Calculated properties

C on O's site near the interface of amorphous SiO₂ on amorphous InGaZnO₄ (model 2), 4.0 Å into the amorphous InGaZnO4 from interface 1 / HSE (remark: one site in one model; shallow levels aren't counted; includes a wider rearrangement of the stack) / stable charge across the gap of amorphous InGaZnO4: 4 e
V_O + F near the interface of a-HfO₂ on a-InGaZnO₄, 2.4 Å into the amorphous InGaZnO4 from interface 1 / HSE (remark: one site in one model; shallow levels aren't counted; includes a wider rearrangement of the stack) / stable charge across the gap of amorphous InGaZnO4: 1 e
Si on Ga's site near the interface of amorphous Al2O3 on amorphous InGaZnO4, 2.1 Å into the amorphous InGaZnO4 from interface 1 / r²SCAN (remark: one site in one model; shallow levels aren't counted) / stable charge across the gap of amorphous InGaZnO4: 1 e